Calculated properties

At the r2SCAN+rVV10 level, Ga replacing Sn (Ga_Sn) in Au4Ca3Sn (No. 166) (1/4 substitution) shows a D(E) averaged from about 0.4 eV below to about 0.4 eV above EF of 0.371 states/eV per atom.